Simulation summary

Q: What does PBEsol ΔSCF on r2SCAN+rVV10 geometries give for a surface Zn atom (bonded to 3 F and O, and to O of the adsorbate; 1.3 Å below the adsorbate-free surface's top heavy atom) beside intact adsorbed acetic acid on fluorinated wurtzite-phase ZnO(10-10) carrying 11.9 F/nm² (at a coverage of 0.75/nm²) (remark: its lab check passed, but had no case like this; the surface is metastable, as it has a lower form; its calibration, in a metal, may not carry over)?
A: The core-level Zn 2p3/2 binding energy (from the vacuum level of the adsorbate-free surface, calibrated to one measured line) is 1028.10 eV.